Calculated properties

intermetallic SrPtCuZn (space group R3m) by HSE => atomic volume 22 Å^3/atom
Sc₅As₄Te (space group Immm) by PET-OMat-S (machine-learned potential) (remark: without LO-TO splitting) => highest Γ-point phonon frequency 274 cm^-1
Ta₃TiC₄ (tantalum titanium carbide) (space group Pm3̄m) by HSE => calculated VBM–CBM gap 0.0 eV
NbRuO₄ (niobium ruthenium oxide) (space group Cmmm) by r²SCAN => ρ 6.375 g/cc, average nearest-neighbor distance 2.000 Å, unit-cell parameter a 6.508 Å, b lattice parameter 6.606 Å, c lattice constant 3.126 Å, average distance from the Ru site to its 6 nearest neighbors 2.019 Å